Y on Sn's site in rutile SnO2 (P42/mnm) (charge 0, spin 1/2, about Cs symmetry, nucleus: Y with 6 O at 2.13 to 2.38 Å, part of the defect, 2.38 Å from the atom with the most spin) was studied in HSE06 (remark: the isotropic part lacks core polarization), where its isotropic ⁸⁹Y hyperfine coupling a equals 4.32 MHz and its axial ⁸⁹Y hyperfine coupling b (A∥ = a + 2b) equals 0.20 MHz.

Within r2SCAN on HSE06 geometries, a defect pair of substitutional nitrogen on the oxygen site and substitutional hafnium on the yttrium site in cubic Y2O3 (Ia-3) (charge -1, spin 1/2, on the Y site with 6 O at a mean 2.28 Å, about C1 symmetry, nucleus: Y with 6 O at 2.24 to 2.36 Å, 3.8 Å from the atom with the most spin) (remark: hardly checked against measurements for such a metal; the orbital term is left out, and may be large; the isotropic part lacks core polarization) is found to have an isotropic ⁸⁹Y hyperfine coupling a of -25.4 MHz and an axial ⁸⁹Y hyperfine coupling b (A∥ = a + 2b) of -3.35 MHz.